{"compound": "NbTi2B4", "space_group": "Immm", "system": "neutral Ti vacancy (V_Ti), 35-atom supercell, referenced to the pure elements", "method": "PET-OMat-S (machine-learned potential)", "defect formation energy [eV]": 4.56}
{"compound": "Cs2SiH6", "space_group": "P-3m1", "system": "neutral Si vacancy, 54-atom cell, from the pure elements", "method": "PBEsol", "defect formation energy [eV]": 2.01}